First-principles data

## NbV (Pm-3m)
PET-OMat-S (machine-learned potential) results
remark: without LO-TO splitting
highest optical phonon frequency at Γ: 233 cm⁻¹